{"formula": "CsRbKNaS2", "sg": "Pmm2", "xc": "WC", "CsRbNa2S2–CsRbK2S2 mixing energy (P4mm endmembers as reference) [meV atom⁻¹]": 24.56}